First-principles data

Crystal; Case; Method; Remark; Segregation energy relative to the film center (negative = favorable) [eV per Si]
substrate-free ZrO2 film 6 cation layers thick, cut parallel to the (001) plane of the monoclinic P21/c crystal; 2×1 cell, bare, doped with 1 Si for Zr per 54 Å² cell, dopants in the outermost cation layer; PBEsol on r2SCAN+rVV10 geometries; "the same calculation in r2SCAN+rVV10 missed its lab check; the doped film is only metastable with the dopants in the middle"; -1.958